Computed values

| Crystal | Symmetry | Functional | net magnetization [μB per atom] |
|---|---|---|---|
| La2MgO4 | Cmce | HSE06 | 0.0 |